Computed values

crystal & space group & system & functional & remark & result \\
\hline
0.5 ML O(3-fold hollow)/Mo(110)-(2×1) & - & C atom (bonded to 3 H and Si; one of 3 alike) of intact adsorbed SiMe3(OMe), coverage 0.89 per nm² & RPBE ΔSCF on r²SCAN+rVV10 geometries & not checked against measurements; at best metastable, as a reacted form is lower & core-level C 1s binding-energy shift (relative to C bonded to 3 H and Si in gaseous SiMe3(OMe), after adding the adsorbate-free surface's work function) -0.63 eV \\
(0001)-oriented crystalline SiO$_2$ (α-quartz) with 9.7 geminal surface hydroxyls per nm² & - & C atom (in C12H33N4Zr; bonded to 3 H and C; C-C 1.51 Å) of reacted Zr(NEtMe)4 (turned into C12H33N4Zr (with H from the slab, on O)), coverage 0.70 per nm² & HSE06 ΔSCF on r²SCAN+rVV10 geometries & not checked against measurements; other products may be lower & core-level C 1s binding-energy shift (relative to C bonded to 3 H and C in gaseous Zr(NEtMe)4) 0.60 eV \\
bare (0001)-oriented ruthenium surface & - & C atom (in C12H13Ru; bonded to 2 C and Ru, and to Ru of the surface) of reacted (benzene)(1,3-cyclohexadiene)ruthenium (split into C12H13Ru (on Ru) and H (on Ru)), coverage 0.99 per nm² & r²SCAN ΔSCF on r²SCAN+rVV10 geometries & not checked against measurements; other products may be lower & core-level C 1s binding-energy shift (relative to C bonded to H, 2 C and Ru in gaseous Ru(C6H6)(chd), 1.42, 1.43 and 2.13 Å from its heavy neighbours, after adding the adsorbate-free surface's work function) -0.62 eV; initial-state part of the C 1s shift (relative to C bonded to H, 2 C and Ru in gaseous Ru(C6H6)(chd), 1.42, 1.43 and 2.13 Å from its heavy neighbours, after adding the adsorbate-free surface's work function) 2.01 eV; final-state (screening) part of the C 1s shift (relative to C bonded to H, 2 C and Ru in gaseous Ru(C6H6)(chd), 1.42, 1.43 and 2.13 Å from its heavy neighbours, after adding the adsorbate-free surface's work function) -2.63 eV \\
hydroxylated monoclinic HfO2(-111), with 2.3 terminal OH and 2.3 bridging OH per nm² & - & C atom (in C2F3O2; bonded to 2 O and C) of reacted CF3COOH (split into C2F3O2 (on Hf) and H (on O)), coverage 0.76 per nm² & PBEsol ΔSCF on r²SCAN+rVV10 geometries & not checked against measurements; other products may be lower; less sure, as electrons probably drifted into a level that the hole pulls down & C 1s core-level shift with respect to C bound to 2 O and another C in gaseous CF$_3$COOH -2.19 eV \\
hydroxylated α-Al$_2$O$_3$(0001) slab carrying 15.3 bridging OH groups per square nanometer of surface & - & C atom (in C2H5S; bonded to 3 H and C) of the adsorbed product of the step OH* + EtSH → SEt* + H2O, coverage 0.73 per nm² & HSE06 ΔSCF on r²SCAN+rVV10 geometries & not checked against measurements; the product may have lower forms & C 1s core-level shift (CLS) with respect to carbon bonded to 3 H and one C in the free ethanethiol molecule -1.74 eV \\
bare RuAl(110) & - & C atom (in C10H9Ru; bonded to H, 2 C and Ru; one of 6 alike) of reacted RuCp2 (split into C10H9Ru (on Al and Ru) and H (on Ru)), coverage 1.00 per nm² & PBEsol ΔSCF on r²SCAN+rVV10 geometries & not checked against measurements; other products may be lower & chemical shift of the carbon 1s binding energy relative to C with one H, 2 C and one Ru as neighbours in ruthenocene vapour, with the surface's pre-adsorption work function added -0.68 eV \\
bare (111)-oriented rhodium surface & - & C atom (bonded to 3 C and Ru; C-C 1.45 to 1.51 Å, C-Ru 2.29 Å) of intact adsorbed Ru(EtCp)2, coverage 1.01 per nm² & RPBE ΔSCF on r²SCAN+rVV10 geometries & not checked against measurements; partly dissociated, with a bond stretched by over 18% & core-level C 1s binding-energy shift (relative to C bonded to 3 C and Ru in gaseous Ru(EtCp)2, after adding the adsorbate-free surface's work function) -0.94 eV \\
bare (111)-oriented copper surface & - & C atom (bonded to 3 H and N; one of 2 alike) of intact adsorbed 1,3-dimethylimidazol-2-ylidene, coverage 1.14 per nm² & r²SCAN ΔSCF on r²SCAN+rVV10 geometries & not checked against measurements; the hole is probably overscreened in this small cell & core-level C 1s binding-energy shift (relative to C bonded to 3 H and N in gaseous IMe, after adding the adsorbate-free surface's work function) -0.64 eV; final-state (screening) part of the C 1s shift (relative to C bonded to 3 H and N in gaseous IMe, after adding the adsorbate-free surface's work function) -2.42 eV \\
clean NiSi(010) (Pnma setting, b the shortest axis) & - & C atom (bonded to 2 C and O, and to Si of the surface) of intact adsorbed acetylacetone (enol), coverage 0.89 per nm² & PBEsol ΔSCF on r²SCAN+rVV10 geometries & not checked against measurements; the thin slab distorts; the surface is metastable, as it has a lower form & core-level C 1s binding-energy shift (relative to C bonded to O and 2 C in gaseous Hacac, 1.25, 1.43 and 1.50 Å from its heavy neighbours, after adding the adsorbate-free surface's work function) -1.95 eV \\
bare (111)-oriented iridium surface & - & C atom (in C2H5; bonded to 3 H and C; one of 2 alike) of the adsorbed product of the step ZnEt* → Zn* + Et* (earlier: ZnEt2 dissociates at its bond to Et), coverage 0.98 per nm² & PBEsol ΔSCF on r²SCAN+rVV10 geometries & not checked against measurements; the product may have lower forms & ΔBE (C 1s, adsorbate-free surface WF added) vs. C bonded to 3 H and C in DEZn gas -1.13 eV \\
β-Si$_3$N$_4$(0001) (6.0 NH$_2$/nm², 6.0 NH/nm²) & - & C atom (in C4H11NSi; bonded to 3 H and C; one of 2 alike) of the adsorbed product of the step N-SiH2(NEt2)* + H → N-SiH2(NEtCHMe)* + H2 (earlier: SiH2(NEt2)2 binds at N-H and loses NEt2 as HNEt2), coverage 0.67 per nm² & PBEsol ΔSCF on r²SCAN+rVV10 geometries & not checked against measurements; the product may have lower forms & core-level C 1s binding-energy shift (relative to C bonded to 3 H and C in gaseous SiH2(NEt2)2) -0.89 eV \\
bare (110)-oriented tungsten surface & - & C atom (bonded to 2 H and 2 C; one of 2 alike) of intact adsorbed BuOH, coverage 0.88 per nm² & RPBE ΔSCF on r²SCAN+rVV10 geometries & not checked against measurements & core-level C 1s binding-energy shift (relative to C bonded to 2 H and 2 C in gaseous BuOH, 1.52 and 1.52 Å from its heavy neighbours, after adding the adsorbate-free surface's work function) -0.60 eV \\
H-terminated Ge(100)-(2×1) (one H per dimer atom) & - & C atom (in C9H24HfN3; bonded to 3 H and N; one of 3 alike) of the adsorbed product of the step Ge-H* + Hf(NEtMe)4 → Ge-Hf(NEtMe)3* + HNEtMe, coverage 0.78 per nm² & HSE06 ΔSCF on r²SCAN+rVV10 geometries & not checked against measurements; the product may have lower forms & C 1s BE shift with respect to C attached to 3 H and one N in gas-phase tetrakis(ethylmethylamino)hafnium -0.60 eV \\
SiO2 on the polar faces of 4H-SiC & - & C atom (bonded to 4 Si at 1.88 Å; 6.4 Å into the 4H-SiC from the interface at the Si face (0001) of 4H-SiC) in a stack & r²SCAN ΔSCF on HSE06 geometries & atoms' shifts narrowly missed their lab check; one small model of the interface & C 1s XPS peak shift toward higher binding energy from the average position inside the 4H-SiC -0.03 eV \\
H-terminated 4H-SiC(0001) (one H per surface Si) & - & C atom (in C3H9Si; bonded to 3 H and Si; one of 3 alike) of the adsorbed product of the step Si-H* + SiMe3(NMe2) → Si-SiMe3* + HNMe2, coverage 1.02 per nm² & HSE06 ΔSCF on r²SCAN+rVV10 geometries & not checked against measurements; the product may have lower forms & XPS chemical shift of C 1s with respect to C bonded to 3 H and one Si in gaseous (dimethylamino)trimethylsilane -0.89 eV \\
cubic carbon & Fd$\bar{3}$m & vacancy–Al defect pair (V$_{\mathrm{C}}$–Al$_{\mathrm{C}}$), charge -3, atom: C with 3 C at 1.51 to 1.52 Å and 1 Al at 2.00 Å, 2.0 Å from the defect & PBEsol ΔSCF on r²SCAN geometries & such values missed their lab check & C 1s core-level shift relative to the perfect crystal -4.74 eV \\
H-terminated Si(100)-(2×1) (one H per dimer atom) & - & C atom (in C5H3F6O2; bonded to H, O and 2 C) of reacted hexafluoroacetylacetone (enol) (turned into C5H3F6O2 (with H from the slab, on Si)), coverage 0.85 per nm² & HSE06 ΔSCF on r²SCAN+rVV10 geometries & not checked against measurements; other products may be lower & relative C 1s binding energy (zero at C bonded to O and 2 C in Hhfac vapour, 1.23, 1.43 and 1.54 Å from the neighbouring heavy atoms) -2.63 eV \\
clean C54 TiSi$_2$(001) surface & - & C atom (bonded to 3 H and Si; one of 3 alike) of intact adsorbed SiHMe3, coverage 0.64 per nm² & PBEsol ΔSCF on r²SCAN+rVV10 geometries & not checked against measurements; the thin slab distorts; the surface is metastable, as it has a lower form; at best metastable, as a reacted form is lower; the hole is probably overscreened in this small cell & core-level C 1s binding-energy shift (relative to C bonded to 3 H and Si in gaseous SiHMe3, after adding the adsorbate-free surface's work function) -1.17 eV \\
TiN(111) covered by 2/3 ML O + 1/3 ML OH, both on the N sites that continue the bulk lattice & - & C atom (in C6H19N2Si, which has no bond to the surface; bonded to 3 H and N; C-N 1.46 Å) of reacted SiMe2(NMe2)2 (turned into C6H19N2Si (with H from the slab, with no bond to the surface)), coverage 1.08 per nm² & r²SCAN ΔSCF on r²SCAN+rVV10 geometries & not checked against measurements; an idealized termination; other products may be lower; the hole is probably overscreened in this small cell; a charge-transfer final state, so the main line may lie higher & C 1s XPS chemical shift vs. C bonded to 3 H and N in BDMADMS vapor with the adsorbate-free surface's work function added -0.32 eV; final-state (screening) part of the C 1s shift (relative to C bonded to 3 H and N in gaseous SiMe2(NMe2)2, after adding the adsorbate-free surface's work function) -1.47 eV \\
clean GaN(10$\bar{1}$0) & - & C atom (bonded to 3 H and C) of intact adsorbed acetic acid, coverage 1.01 per nm² & PBEsol ΔSCF on r²SCAN+rVV10 geometries & not checked against measurements; at best metastable, as a reacted form is lower & C 1s core-level shift with respect to C bound to 3 H and another C in gaseous AcOH -2.62 eV \\